Simulation summary

Task: estimate the ωB97M-V/SMD//B3LYP-D4 with no outer waters result for aqueous [Sn(C6H5O7)(H2O)]⁻ (distorted seesaw, singlet, ligand bound by 1 alcohol O and 2 carboxyl O, protonated at carboxyl O; ligand, in any protonation state: citrate).
Answer: Wiberg bond order from Sn to the ligand's alcohol O 0.50, lowest Wiberg bond index (WBI) among the Sn–carboxyl O bonds 0.37, highest Wiberg bond index for coordination of the ligand's carboxyl oxygen to tin 0.41 and tin–water Wiberg bond order (WBO) 0.14